{"formula": "dehydroxylated pyrophyllite (Al₂Si₄O₁₁)", "sg": "P-1", "xc": "r²SCAN+rVV10", "remark": "without LO-TO splitting", "highest optical phonon frequency at Γ [cm^-1]": 1136}
{"formula": "CrGa4", "sg": "Im-3m", "xc": "DFT (r2SCAN)", "shear modulus G [GPa]": 74, "modulus of elasticity [GPa]": 178}
{"formula": "CdPdGd", "sg": "P-62m", "xc": "DFT (r2SCAN)", "shear modulus G [GPa]": 27, "modulus of elasticity [GPa]": 72}
{"formula": "huntite-type PrFe₃B₄O₁₂", "xc": "r²SCAN+U", "V/N [Å^3/atom]": 10}
{"formula": "GaY₂P", "sg": "Cmcm", "xc": "DFT (r2SCAN)", "incompressibility [GPa]": 79}
{"formula": "Hf₄SrN₅", "sg": "I4/m", "xc": "DFT (r2SCAN)", "total magnetic moment per atom [μB per atom]": 0.0}
{"formula": "Zn16Se15Br", "sg": "Cm", "xc": "DFT (PBEsol)", "crystallographic density Dx [g cm⁻³]": 5.24, "energy relative to competing phases [meV per atom]": 55, "DOS at the Fermi level [per eV per atom]": 0.12}
{"formula": "Fe₂Mn₁₃(11-2) surface", "sg": "P-1", "xc": "DFT (r2SCAN)", "surface energy γ [J/m^2]": 1.8}
{"formula": "M'-type yttrium tantalate", "case": "substitutional W on the Ta site", "xc": "r²SCAN, against HSE06's band edges", "EC − ED [eV]": 1.83, "acceptor transition level relative to the valence band maximum [eV]": 4.72, "depth of the deepest CTL from the closest band edge [eV]": 1.83}
{"formula": "YAu3(NO2)4(NO3)16", "sg": "P-1", "case": "(01-1) surface", "xc": "r²SCAN+rVV10", "remark": "may be polar", "surface energy γ [J/m^2]": 0.4}
{"formula": "TiCd₇Ag₁₆Si₈O₃₂", "sg": "P1", "xc": "DFT (r2SCAN)", "total magnetic moment per atom [μB per atom]": 0.0}
{"formula": "In₃PdMg₆", "sg": "P2₁/m", "xc": "r²SCAN+rVV10", "shear modulus G [GPa]": 12, "modulus of elasticity [GPa]": 33}
{"formula": "Cu2In2Se3S", "sg": "C2", "xc": "DFT (r2SCAN)", "total magnetic moment per atom [μB per atom]": 0.0}
{"formula": "Bi₃SiS₆", "sg": "P-1", "xc": "r²SCAN+rVV10", "formation enthalpy [eV/atom]": -0.5}
{"formula": "Al₂MgAs₂", "sg": "R-3m", "xc": "DFT (r2SCAN)", "formation enthalpy [eV/atom]": -0.5}
{"formula": "BiAgK₂Cl₆(111) surface", "sg": "Fm-3m", "xc": "r²SCAN+rVV10", "CO bond distance in the adsorbed state [Å]": 1.129}
{"formula": "Nb₂Y₂C₃(31-1) surface", "sg": "C2/m", "xc": "DFT (r2SCAN)", "work function Φ [eV]": 3.3}
{"formula": "Gd7TmV8F48", "sg": "Fm-3m", "xc": "r²SCAN+U", "crystallographic density Dx [g cm⁻³]": 3.77, "energy relative to competing phases [meV per atom]": 68}
{"formula": "Pd₃Li", "sg": "Pm-3m", "case": "neutral Pd vacancy", "xc": "r²SCAN with the RPA's correction", "RPA-corrected E_f(V_Pd) [eV]": 1.47}
{"formula": "InAl4Sb5", "sg": "Imm2", "xc": "DFT (r2SCAN)", "ε_elec from r2SCAN": 10.83}
{"formula": "tetragonal lanthanum dicarbide(110) surface", "xc": "DFT (r2SCAN)", "surface energy γ [J/m^2]": 0.7}
{"formula": "InAsTe₃", "sg": "R3m", "xc": "optB86b-vdW", "total magnetic moment per atom [μB per atom]": 0.0}
{"formula": "TiBa₇N₆", "sg": "Pbcn", "xc": "r²SCAN+rVV10", "elongation ratio of the Wulff shape": 1.16, "flatness of the equilibrium crystal shape": 1.006, "mean surface energy of the equilibrium morphology [J/m^2]": 0.75, "E_form (5 nm NP) [eV/atom]": -0.815}
{"formula": "TlCu₇P₁₆", "sg": "P1", "case": "gap: HSE06, wavelength: 589, thickness: 500", "xc": "r²SCAN with independent particles and HSE06's gap, where absorption reaches 1 per μm", "remark": "by direct transitions alone, 0.55 eV above the indirect gap", "absorption onset (α = 1 μm⁻¹) [eV]": 1.12}
{"formula": "BaZnO₂ (barium zincate)", "sg": "P3₁21", "xc": "DFT (r2SCAN)", "electron effective mass for density of states calculations [mₑ]": 0.40, "hole density-of-states effective mass [mₑ]": 4.88, "minimum interband spacing to the next-higher band over near-edge electron states [eV]": 1.48, "effective electron mass mn* in the direction of lowest mass [mₑ]": 0.38, "maximum directional electron effective mass [mₑ]": 0.42, "splitting between the spin-up and spin-down conduction band minima [eV]": 0.00}
{"formula": "Ca2MgO3", "sg": "P-3m1", "xc": "PBE0", "calculated energy gap [eV]": 6.5}
{"formula": "AgLaSrS₃", "sg": "C2/m", "xc": "DFT (r2SCAN)", "formation enthalpy [eV/atom]": -1.9}
{"formula": "Ti4AlC3", "sg": "P63/mmc", "xc": "DFT (r2SCAN)", "total magnetic moment per atom [μB per atom]": 0.0}
{"formula": "BiPd₆Ca(111) surface", "sg": "P4/mmm", "xc": "DFT (r2SCAN)", "work function Φ [eV]": 4.0}
{"formula": "Au₂Mg₃Sc(010) surface", "sg": "Pmc2₁", "xc": "DFT (r2SCAN)", "remark": "on (010), O next to Mg, H to Au and Mg", "energy barrier for H₂O dissociation from the molecularly adsorbed state (r²SCAN) [eV]": 0.18, "DFT-r2SCAN transition-state energy for bond cleavage in H₂O [eV]": -0.54}
{"formula": "NbTaO₅", "sg": "Pnma", "case": "neutral O vacancy", "xc": "DFT (r2SCAN)", "remark": "unsure", "change in total supercell magnetisation on introducing a vacancy [μB]": 0.00}
{"formula": "Hg₃Tl₂Se₄", "sg": "C2/c", "xc": "r²SCAN+rVV10", "formation enthalpy [eV/atom]": -0.3}